DFT results

| Formula | Space group | System | Method | Remark | Result |
|---|---|---|---|---|---|
| monoclinic FrBrCl | C2/m | external pressure of 3 GPa | r²SCAN | - | lattice constant a 21.13 Å; lattice constant b 4.602 Å; lattice constant c 4.601 Å; density 5.148 g/cm³; mean distance to the nearest neighbour 2.849 Å; shortest distance from Cl to its first shell of neighbours 2.771 Å |
| InGaTe2S | Cm | - | HSE06+D3(BJ) | - | bulk modulus 37 GPa |
| tetragonal Au2CdSnS4 | I-42m | - | HSE | - | calculated smallest direct gap 0.310 eV; hole mass (harmonic mean over directions) 0.144 m_e |
| H2Pb2SOI2 | Cm | - | r²SCAN+rVV10 | - | mean distance from O to its nearest neighbour 0.971 Å; mean distance from S to its nearest neighbour 1.348 Å |
| CoSn2 | Fm-3m | +0.5% biaxial strain in the (001) plane | r²SCAN | - | lowest optical phonon at the zone centre (negative if imaginary) 143.4 cm⁻¹ |
| rhombohedral LaCuGa2 | R-3m | - | HSE | - | density of states within about 0.2 eV of the Fermi level 0.377 states/eV per atom; mean Fermi velocity 6.738 10⁵ m/s; shear modulus (Hill average) 46.72 GPa; Young's modulus (Hill average) 115.9 GPa; elastic constant C11 151.1 GPa; elastic constant C12 41.96 GPa |
| Sc3PtNi2 | P4/mmm | - | MACE-MPA-0 (machine-learned potential) | - | elastic constant C44 44.10 GPa; Poisson's ratio (Hill average) 0.331; longitudinal speed of sound in a polycrystal 4.833 km/s; transverse speed of sound in a polycrystal 2.431 km/s; elastic Debye temperature 318.0 K |
| CaWO4 | I41/a | - | M06-SX | - | calculated band gap 6.31 eV |
| trigonal RbLiCdO2 | P3m1 | - | r²SCAN | - | volume 15.6 Å³ per atom |
| NiB4 | R-3m | +1% biaxial strain in the (0001) plane | PBEsol+DMFT | - | largest lasting moment of a d shell in the paramagnet 0.000 μB; largest instantaneous moment of a d shell 1.052 μB; mass enhancement of the quasiparticles 1.058 |
| Zr2CSi | P63/mmc | - | r²SCAN | - | volume 16.2 Å³ per atom |
| hexagonal PtAg5 | P-6m2 | - | GGA-PBEsol | without LO-TO splitting | top optical phonon 183 cm⁻¹ |